{"formula": "HgLa₃N (100)", "sg": "Pm3̄m, No. 221", "xc": "r²SCAN", "E_surf [J/m2]": 0.8}
{"formula": "GeScV (001)", "sg": "I4/mmm, No. 139", "xc": "r²SCAN+rVV10", "E_surf [J/m2]": 1.1}
{"formula": "layered monoclinic GeSe₂ (001)", "xc": "r²SCAN+rVV10", "E_surf [J/m2]": 0.1}
{"formula": "AlLa₃O₆ (110)", "sg": "Cmc2₁, No. 36", "xc": "r²SCAN", "E_surf [J/m2]": 0.9}
{"formula": "half-Heusler MnNiSb (110)", "sg": "F4̄3m, No. 216", "xc": "r²SCAN", "E_surf [J/m2]": 1.3}
{"formula": "C₂GdKO₆ (010)", "sg": "Pmc2₁, No. 26", "xc": "r²SCAN", "E_surf [J/m2]": 0.5}
{"formula": "Nb2C", "sg": "Pnma", "case": "(301) surface", "xc": "r²SCAN+rVV10", "E_surf [J/m2]": 3.2}
{"formula": "O₄SnTi (110)", "sg": "Cmmm, No. 65", "xc": "r²SCAN+rVV10", "E_surf [J/m2]": 1.4}
{"formula": "TaNbO4", "sg": "I41/a", "case": "(101) surface", "xc": "r²SCAN", "remark": "perhaps lowered by a distortion", "E_surf [J/m2]": 1.4}
{"formula": "Zn3SeS2", "sg": "Cc", "case": "(13-3) surface", "xc": "r²SCAN+rVV10", "E_surf [J/m2]": 0.6}
{"formula": "Ba2(O2)F2", "sg": "C2/m", "case": "(20-3) surface", "xc": "r²SCAN", "E_surf [J/m2]": 0.5}
{"formula": "Al₂Ba₆O₁₀ (112)", "sg": "I4/m, No. 87", "xc": "r²SCAN+rVV10", "E_surf [J/m2]": 0.8}
{"formula": "ordered Ta₂.₅Nb₂.₅Mo (201̄)", "sg": "C2/m, No. 12", "xc": "r²SCAN", "E_surf [J/m2]": 2.7}
{"formula": "Pd6CuGa2", "sg": "P42/mnm", "case": "(110) surface", "xc": "r²SCAN", "E_surf [J/m2]": 1.5}
{"formula": "LaBi3Te6", "sg": "R3m", "case": "(11-20) surface", "xc": "r²SCAN", "E_surf [J/m2]": 0.5}
{"formula": "Ba₃Ge₅ (221)", "sg": "Cmcm, No. 63", "xc": "LDA", "E_surf [J/m2]": 0.7}